Simulation summary

When FeAu<sub>5</sub> (Cmmm) is calculated with PBEsol+DMFT, the largest long-lived d-shell local moment in the paramagnetic state is 2.833 μB and the instantaneous d-shell moment (maximum over sites) is 2.901 μB.

We ran PET-OMAD-S (machine-learned potential) on In<sub>3</sub>AlGa<sub>2</sub>P<sub>6</sub> (C2/m) and found that its elastic-constant Debye temperature T<sub>D</sub> is 373.6 K.

When W<sub>2</sub>IrRh (Cmmm) is calculated with GGA-PBEsol, the B<sub>0</sub> is 344 GPa.

We ran r²SCAN on AgGaGeSe<sub>4</sub> (I-4) and found that its m<sub>e</sub>* is 0.18 mₑ.

When Ca<sub>3</sub>SnF<sub>2</sub> (Cmcm) ((001) plane strained biaxially by +0.8%) is calculated with GGA-PBEsol (remark: doubtful), the static dielectric constant κ is 24.9.

We ran r²SCANh on Sr<sub>2</sub>CaI<sub>6</sub> (P-62m) (remark: doubtful: it includes the strain energy of another functional's geometry) and found that its ΔE<sub>mix</sub> vs. P-62m SrI<sub>2</sub> and P-62m CaI<sub>2</sub> is -7.888 meV/atom.

We ran HSE on PtNi2Al (I-4m2) (remark: doubtful) and found that its lowest ω<sub>opt</sub>(Γ) (< 0 if imaginary) is -140.4 cm-1.

When half-Heusler ZrNiGe is calculated with r²SCAN, the a is 5.856 angstrom, the mass density is 7.362 g cm⁻³, the avg. NN distance r<sub>NN</sub> is 2.536 angstrom, the minimum first-shell distance around Ni is 2.536 angstrom and the maximum first-shell Ni–neighbour separation r<sub>max</sub> is 2.536 angstrom.

When AsBa₃Br₃ (Pm3̄m) is calculated with DD-r²SCANH, the calculated min. direct gap is 2.317 eV.

We ran HSE on BeZnO<sub>2</sub> (I-42d) and found that its calculated min. direct gap is 4.569 eV.

When CsLiHfF<sub>6</sub> (P312) is calculated with GGA-PBEsol, the m<sub>e</sub>* is 0.58 mₑ.

We ran GGA-PBEsol on MgZnPtO<sub>4</sub> (Imma) and found that its atomic volume is 11.0 Å^3/atom.